{"formula": "Be1 Cd4 S1 Te4", "sg": "#44", "xc": "DFT-HSE06", "mean distance from Cd to its nearest neighbour [Å]": 2.680}